Simulation summary

When Cu3AgCl4 (space group P-43m, cubic) is calculated with PBE, the directionally averaged hole effective mass (harmonic mean) is 0.805 m0, the modulus of rigidity (Hill average) is 7.69 GPa, the Hill Young's modulus EH is 21.76 GPa, the highest Gamma-point phonon wavenumber of the calculated cell is 219.7 cm⁻¹, the formation energy referenced to the F-43m phases of CuCl and AgCl is 8.891 meV/atom and the Poisson's ratio νH in the Hill approximation is 0.415.
When a 2D sheet of Bi3SbSe6 is calculated with PBE+D4 (remark: doubtful), the EA is 5.13 eV.
We ran PBEsol on the (110) face of TaVRu2 (space group P4/mmm, tetragonal) (film thickness 4.1 Å) and found that its DOS within ~0.2 eV of EF is 1.255 states/eV per atom.
When Hf3CrN4 (space group P4/mmm) is calculated with PBEsol, the net magnetization is 0.33 μ_B/atom.
We ran HSE06@PBE on In2GaP2As (space group Cm) and found that its theoretical Eg is 0.85 eV.
When cristobalite-type BPO4 (space group I-4) is calculated with TPSS, the theoretical maximum gap around the Fermi energy is 7.917 eV and the theoretical energy gap between occupied and unoccupied states is 7.917 eV.
We ran r2SCAN+rVV10 on Se at the Cl position (site 6 of 6) in ordered IrCl1.5Br1.5 (space group Pm, monoclinic) (1-in-12 replacement) and found that its total spin magnetic moment of the cell is 1 μ_B and its maximum site-projected spin moment is 0.330 μ_B.
We ran PBEsol on the (11-20) face of WCo (space group P-6m2, hexagonal) (film thickness 5.4 Å) and found that its net magnetization is 0.27 μ_B/atom.
We ran PBE+D3(BJ) on ordered VWS3.5Se0.5 (space group Pm, monoclinic) (remark: doubtful) and found that its DOS within ~0.4 eV of EF is 0.467 states/eV per atom.
When GeBi2I2 (space group R-3m, rhombohedral) is calculated with LDA, the C44 is 11.93 GPa.
We ran PBEsol on a neutral vacancy on the N sublattice (site 2 of 8) in Ge2SiN4 (space group Pm, monoclinic) (simulation box of 42 atoms) and found that its average displacement of first-nearest-neighbor atoms away from the defect site is -0.119 Å and its maximum host-atom displacement is 0.226 Å.
We ran LDA on the (11-20) face of CrMo3C2N2 (space group P-6m2, hexagonal) (film thickness 4.2 Å) (remark: doubtful: it includes the strain energy of another functional's geometry) and found that its surface energy σ is 3.37 J m⁻².
When the (100) face of TaWO4 (space group Cmmm, orthorhombic) (film thickness 14.0 Å) is calculated with PBEsol, the work function φ is 4.51 eV.
When Co2NiSi6 (space group P-3m1, trigonal) is calculated with PBEsol, the volume per atom is 12.6 Å³ per atom.
When a 2D sheet of MgCl2 is calculated with rSCAN, the IP is 7.99 eV.
We ran PBE+D3(BJ) on Ba2SrSn3O9 (space group P-3m1, trigonal) and found that its formation energy referenced to the Pm-3m phases of BaSnO3 and SrSnO3 is 2.155 meV/atom.
When Mn6MgInC2 (space group Fm-3m, cubic) is calculated with LDA (remark: doubtful: it includes the strain energy of another functional's geometry), the formation energy referenced to the Pm-3m phases of Mn3InC and Mn3MgC is -6.644 meV/atom.
When TiAsTe (space group Immm, orthorhombic) is calculated with LDA (remark: doubtful: it includes the strain energy of another functional's geometry), the enthalpy of formation is -0.78 eV per atom.
We ran r²SCAN on the (110) surface of Sc4InN5 (space group I4/mmm) (6.8 Å film) and found that its theoretical Eg is 1.37 eV.
When ordered Cd0.5Zn0.5S0.5Se0.5 (space group P3m1, trigonal) is calculated with PBE, the volume per atom is 24.8 Å³ per atom.
When Au at the Zn position (site 1 of 2) in 4H-ZnS (1-in-16 replacement) is calculated with PET-OMat-S (machine-learned potential), the ΔE_sub is 2.42 eV.
We ran LDA on the (11-20) face of GeSi4C (space group P3m1, trigonal) (film thickness 5.4 Å) (remark: doubtful: it includes the strain energy of another functional's geometry) and found that its surface energy σ is 0.99 J m⁻².
We ran PBEsol on In3P2Sb (space group I-4m2, tetragonal) and found that its a-axis length is 4.318 Å, its unit-cell parameter c is 18.20 Å, its crystal density is 5.169 g cm⁻³, its average nearest-neighbor distance is 2.610 Å and its min. internuclear distance is 2.577 Å.
When ScInO3 (space group P-3m1, trigonal) is calculated with PBE, the volume per atom is 12.1 Å³ per atom.